r²SCAN on HSE06 geometries run on wurtzite ZnO in P63mc, #186, (Si_{Zn}–V_{Zn}) defect complex, charge +2, spin 1, about Cs symmetry, nucleus: Zn with 4 O at 1.94 to 2.00 Å, 2.0 Å from the atom with the most spin, mean of 2 alike, the lower in isotropic coupling's size of 2 such (remark: the isotropic part lacks core polarization) finished: isotropic ⁶⁷Zn hyperfine coupling a = -10.4 MHz, axial ⁶⁷Zn hyperfine coupling b (A∥ = a + 2b) = -1.18 MHz
r²SCAN on HSE06 geometries run on InGaZnO4 in P2/m, #10, point defect Ag_{Ga}, Ga and Zn ordered in rows, charge -1, spin 1/2, about Cs symmetry, nucleus: Zn with 5 O at 2.00 to 2.13 Å, 3.12 Å from the atom with the most spin, mean of 2 alike (remark: the isotropic part lacks core polarization) finished: isotropic ⁶⁷Zn hyperfine coupling a = -5.51 MHz, axial ⁶⁷Zn hyperfine coupling b (A∥ = a + 2b) = 0.17 MHz